Simulation summary

compound	space group	case	method	closest Cu···Cu contact [Å]	minimum Cu–Co nearest-neighbor distance [Å]	minimum Cu–Si nearest-neighbor distance [Å]	closest Co···Co contact [Å]	minimum Co–Si nearest-neighbor distance [Å]	closest Si···Si contact [Å]
cobalt disilicide (CoSi2)	Fm-3m, cubic	randomly distributed substitutional Cu on Co sites, Co-site fraction 9%, overall site fraction 2.9/100	DFT (PBEsol)	3.78	3.74	2.34	3.74	2.25	2.59